Computed values

r2SCAN+rVV10, averaged at 300 K predicts that In3I2Cl (space group Cmcm) has a mean hole mass of 0.33 mₑ.
In experiments on InP (F-43m), the hole mass is 0.64 m_e and the electron mass is 0.0795 m_e (zincblende, Gamma valley). a calculation of effective masses (r2SCAN on HSE06's structure, without spin-orbit coupling) predicts that indium phosphide has a mean hole mass of 0.48 mₑ, a density-of-states mass of the electrons of 0.08 mₑ, an electron mass in the lightest direction of 0.08 mₑ, an electron mass in the heaviest direction of 0.08 mₑ, an electrons' distance to the next band at their edge of 3.38 eV and a density-of-states mass of the holes of 1.48 mₑ.
r2SCAN, averaged at 300 K gives Cu3TlO2 (space group P-3m1) a mean hole mass of 1.267 mₑ.
r2SCAN+rVV10, averaged at 300 K predicts that NbSeS2 (space group P-1) has a mean hole mass of 1.10 mₑ.
r2SCAN+D4, averaged at 300 K predicts that IrTe6Cl3 (space group R-3c) has a mean hole mass of 0.73 mₑ.
r2SCAN, averaged at 300 K gives MgSrSi (space group Pnma) a mean hole mass of 0.41 mₑ.
r2SCAN, averaged at 300 K gives InLiSi2O6 pyroxene a mean hole mass of 5.02 mₑ.
r2SCAN, averaged at 300 K gives InS (space group C2/m) a mean hole mass of 0.39 mₑ.
r2SCAN, averaged at 300 K gives zinc orthoborate (space group C2/c) a mean hole mass of 4.39 mₑ.
r2SCAN+rVV10, averaged at 300 K predicts that HfGe2Te5 (space group Cmcm) has a mean hole mass of 0.24 mₑ.
r2SCAN, averaged at 300 K gives beta-SbO2 (space group C2/c) a mean hole mass of 1.87 mₑ.
a calculation of effective masses (r2SCAN on HSE06+D3's structure, without spin-orbit coupling) gives Mg2LaI7 (space group Cmcm) a mean hole mass of 1.08 mₑ, a density-of-states mass of the electrons of 1.78 mₑ, an electron mass in the lightest direction of 0.66 mₑ, an electrons' distance to the next band at their edge of 0.01 eV, a density-of-states mass of the holes of 1.87 mₑ and a hole mass in the lightest direction of 0.47 mₑ.
r2SCAN, averaged at 300 K gives NbCuO3 (space group R3c) a mean hole mass of 3.39 mₑ.
a calculation of effective masses (r2SCAN on HSE06's structure, without spin-orbit coupling) predicts that chalcopyrite zinc silicon arsenide has a mean hole mass of 0.35 mₑ, a density-of-states mass of the electrons of 0.56 mₑ, an electron mass in the lightest direction of 0.30 mₑ, an electron mass in the heaviest direction of 0.66 mₑ, an electrons' distance to the next band at their edge of 0.16 eV and a density-of-states mass of the holes of 0.39 mₑ.
r2SCAN+rVV10, averaged at 300 K gives SrLiN (space group P42/mmc) a mean hole mass of 1.61 mₑ.
a calculation of effective masses (r2SCAN on HSE06's structure, without spin-orbit coupling) gives silver niobate (space group Pm-3m) a mean hole mass of 1.84 mₑ, a density-of-states mass of the electrons of 1.78 mₑ, an electron mass in the lightest direction of 0.44 mₑ, an electron mass in the heaviest direction of 0.44 mₑ, an electrons' distance to the next band at their edge of 2.62 eV and a density-of-states mass of the holes of 3.97 mₑ.